First-principles data

Li3Ge (Fm-3m, #225); GGA-PBE; electronic density of states near the Fermi level (within about 0.2 eV) 0.333 states/eV per atom; mean magnitude of the group velocity on the Fermi surface 7.612 10⁵ m/s; shear modulus (VRH average) 22.95 GPa; VRH Young's modulus 54.99 GPa; elastic stiffness constant C11 42.85 GPa; elastic stiffness constant C12 24.09 GPa
Sr2TiMoO6 (I4/m), +2% biaxial strain in the (110) plane; r²SCAN; electronic density of states near the Fermi level (within about 0.2 eV) 0.292 states/eV per atom; spin polarization near E_F 74.65 %; largest local magnetic moment (spin contribution) 0.898 Bohr magnetons